Calculated properties

1. α-cristobalite SiO2(101) with 4.9 single silanols per nm², reaction O-AlMe2* + tBuOH → O-AlMe(OtBu)* + CH4 (co-reactant's ligand exchange; following O-H* + AlMe3 → O-AlMe2* + CH4; the grafted Al is bonded to one O and one OH of the surface), 1.63 nm² cell: rev-vdW-DF2//r²SCAN+rVV10 (remark: r2SCAN+rVV10 missed its lab check on barriers) reaction barrier with respect to the adsorbed initial state 0.77 eV, barrier height measured from the separated reactants -0.35 eV, reverse activation energy relative to the adsorbed products 1.08 eV